Calculated properties

Calculations on Sc2InGaN4 (Pmm2) with SCAN yield a calculated energy gap of 1.97 eV.